Computed values

Task: estimate the DFT (r2SCAN) result for a (11-20)-oriented Zr5Sc4 surface (R-3m).
Answer: surface energy 1.52 J/m2

Q: What does DFT (r2SCAN) give for a (11-20)-oriented GaCo surface (R-3)?
A: The surface energy is 1.74 J/m2.

Q: What does DFT (r2SCAN) give for the (110) surface of Ca2AlSbO6 (P21/c)?
A: The surface energy is 1.52 J/m2.

Task: estimate the DFT (r2SCAN) result for a (01-11)-oriented Ti12La2Ba9O36 surface (P3m1).
Answer: surface energy 1.17 J/m2

Q: What does DFT (r2SCAN) give for the (010) surface of Te5Se (P2/c)?
A: The surface energy is 0.08 J/m2.

Q: What does DFT (r2SCAN) give for a (1 1 0)-oriented ThSi2-type BaGe2 surface (I41/amd)?
A: The surface energy is 0.54 J/m2.

Q: What does DFT (r2SCAN) give for a (0001)-oriented Ga3Li2N3H2 surface (R3m) (remark: may be polar)?
A: The surface energy is 0.94 J/m2.

Task: estimate the DFT (r2SCAN) result for a (10-13)-oriented Ca3BaNa3 surface (P-6m2).
Answer: surface energy 0.36 J/m2

Task: estimate the r²SCAN+rVV10 result for a (1 1 2)-oriented CuSbS2 surface (C2/c).
Answer: surface energy 0.42 J/m2

Task: estimate the DFT (r2SCAN) result for the (142) surface of Be3AlPSe3 (Pmn21).
Answer: surface energy 0.69 J/m2

Task: estimate the r²SCAN+U+rVV10 result for a (0 0 1)-oriented ZrMn2Rb6O2F10 surface (I4/mmm).
Answer: surface energy 0.24 J/m2

Task: estimate the DFT (r2SCAN) result for a (0 0 1)-oriented TiAlCaN3 surface (P21).
Answer: surface energy 1.41 J/m2